{"formula": "nonpolar o-phase (Pbcn) HfO2 (011) film with 8 layers of metal ions and vacuum on both sides", "case": "indexing cell 4.9 Å × 5.7 Å × 5.2 Å, H2O uptake of 3 per 38 Å² per side", "xc": "PBEsol on r²SCAN+rVV10 geometries", "remark": "not checked against measurements", "formation energy relative to monoclinic P21/c bulk and gas-phase H2O at 0 K [meV per cation]": 70.6, "E(parent bulk) − E(monoclinic P21/c bulk) [meV per cation]": 133.1}